DFT results

- hexagonal LaCrGe3(10-10) surface (space group P63/mmc), outermost layer Ge, subsurface La: DFT (r2SCAN) surface energy 0.9 J/m²